First-principles data

Ba2PbB6O12 in R-3c; r2SCAN + spin-orbit coupling; valence spin splitting: 0.00 meV; valence spin splitting coefficient α: 0.00 eV Å; conduction spin splitting: 0.00 meV; conduction spin splitting coefficient α: 0.00 eV Å
GdCrRuO6 in Cc; r2SCAN+U shifted to the HSE06 gap; calculated onset above band gap: 0.04 eV; onset of direct absorption at 10 per μm: 2.38 eV; direct absorption at 589 nm: 0.00 per μm; efficiency of an ideal solar cell 0.5 μm thick by direct absorption: 17.5 %
Ce2US5 in Pnma; HSE06; calculated band gap: 1.49 eV
AlMg5 in P-62m; r2SCAN; permittivity at 633 nm (ε1): -34; permittivity at 633 nm (ε2): 13
La7Ca in Fm-3m; r2SCAN; unscreened plasma energy of free electrons: 2.62 eV; lowest plasmon: 9.21 eV; plasmonic quality −ε1/ε2 at 633 nm: 0.78; sunlight absorbed by an opaque piece: 27 %; daylight through a 10 nm film: 23 %; mean interband ε2 from 800 to 2500 nm: 63
NiCuLa2O6 in P-1; r2SCAN+U; volume: 11.4 Å³/atom
Hg2SeO2F2 in P2/c; r2SCAN + spin-orbit coupling; valence spin splitting: 0.00 meV; valence spin splitting coefficient α: 0.00 eV Å; conduction spin splitting: 0.00 meV; conduction spin splitting coefficient α: 0.00 eV Å
K2CdPb in Cmcm; HSE06; calculated band gap: 0.21 eV
Cd2Tl2TeO6 in C2/m; r2SCAN; calculated band gap: 1.58 eV
Ga2Zn4La3 in C2/m; r2SCAN; magnetisation: 0.063 T; spin polarisation at Fermi level: 27 %
Al2Ag2Ca in P4/nmm; r2SCAN; elastic constant (C11): 90.6 GPa; elastic constant (C12): 47.4 GPa; elastic constant (C13): 66.3 GPa; elastic constant (C33): 91.8 GPa; elastic constant (C44): 29.0 GPa; elastic constant (C66): 27.9 GPa
InSr3O in C2/c; r2SCAN+rVV10; plasma frequency: 2.47 eV; rms Fermi velocity: 4.84 ×10⁵ m/s; resistivity times mean free path: 42.2 ×10⁻¹⁶ Ω m²; lowest plasma frequency: 0.81 eV; highest plasma frequency: 3.52 eV; resistivity times mean free path along best axis: 23.3 ×10⁻¹⁶ Ω m²